Compound; Space group; System; experiment; Functional; Remark; Theoretical lowest direct band-gap energy E_dir [eV]
rutile HfO2; P42/mnm; at 6 GPa; HfO2 (phase not stated) at ambient pressure: smallest direct gap = 5.9 eV; PBEsol; -; 3.968
ScGe2SbS5; P3m1; -; -; r²SCANh; -; 1.251
Zn2HfGeO6; No. 146; at p = 4 GPa; -; PBEsol; -; 3.177
Ga2BAs3; No. 156; -; -; PBEsol; doubtful: the gap is so narrow that the bands may be crossed or inverted; 0.080
GaN; P-6m2; -; GaN (wurtzite, P63mc): band gap = 3.39 eV (298 K); GW (G0W0 from PBEsol); -; 2.909
Na2PdH4; No. 139; -; -; LDA; -; 2.033
H4NF; P63mc; +4.5% shear strain between [1-100] and [0001]; -; PBEsol; -; 6.554
HfGeSiN4; No. 8; +2.4% isotropic strain within the (001) plane; -; RPBE; -; 1.287
ordered Sn0.5Si0.5O2; No. 216; at p = 1.5 GPa; -; PBEsol; -; 3.117
CaZn2P2; No. 164; +3% isotropic strain within the (10-10) plane; -; PBE0; -; 2.578
Ti3SiO8; No. 10; -; -; GLLB-SC; -; 3.390
CdTe; -; -0.75% isotropic strain within the (001) plane; unstrained CdTe (F-43m): band gap = 1.45 eV (bulk); HSE06@PBE; -; 1.350